| compound | symmetry | case | functional | remark | result |
|---|---|---|---|---|---|
| 3R-AgInO2 | - | Rh incorporated on the Ag sublattice (Rh(Ag)), 1 in 7 | r2SCAN | - | lattice constant a 3.285 Å; lattice constant c 18.93 Å; mean distance from the doped site to its 2 nearest neighbours 1.964 Å; change in volume per atom -0.042 % |
| La2IrPt3Ga4 | C222 | In incorporated on the Ga sublattice (In(Ga)) (site 3 of 3), 1 in 12 | PET-OMat-S (machine-learned potential) | - | substitution energy 0.98 eV |
| Y4PdNi | C2/c | - | r2SCAN | - | lattice constant a 8.894 Å; lattice constant b 13.35 Å; lattice constant c 6.310 Å; density 5.638 g/cm³; mean distance to the nearest neighbour 2.823 Å; β of the conventional cell 125.0 ° |
| scheelite-type BaWO4 | I41/a | (0 0 1) surface plane, 12.5 Å film | PBEsol | - | electron affinity 2.35 eV |
| HfNi3Zn2 | P-3m1 | - | r2SCAN | - | formation energy -0.33 eV/atom |
| Ti6Ta2Mo | P-3 | neutral Ta vacancy, 27-atom cell, from the pure elements | r2SCAN | - | formation energy 1.58 eV |
| Ag2CrO2 | - | (10-10)-oriented film, about 10 Å thick, with Cu for the outermost Ag | PBEsol | - | density of states within about 0.2 eV of the Fermi level 0.350 states/eV per atom; spin polarisation near the Fermi level 69.94 %; largest spin moment on one atom 2.361 μB |
| Y6RhZn5 | Cmmm | (010) surface, 7.4 Å film | optPBE-vdW | doubtful: it includes the strain energy of another functional's geometry | surface energy 1.17 J/m2 |
| TiMnIrSn | F-43m | neutral Sn on the Mn site (Sn(Mn)), 32-atom cell | HSE06 | doubtful: the moment doesn't fit the electron count, so bands are partly filled on this k-mesh | net spin moment of the cell 0.750 μB; largest spin moment on one atom 0.108 μB |
| Mg4FePt5Pd4 | C2/m | close pair | PET-OMat-S (machine-learned potential) | - | interaction energy of the pair (negative for attraction) 0.150 eV |
| Ca2ZnSn | P4/mmm | neutral Ca vacancy (V(Ca)), 32-atom cell, from the pure elements | HSE06 | doubtful: it includes the strain energy of another functional's geometry | formation energy 1.54 eV |
| MgBeGe2P3Sb | P1 | - | r²SCAN+rVV10 | - | hole mass (harmonic mean over directions) 0.267 m_e |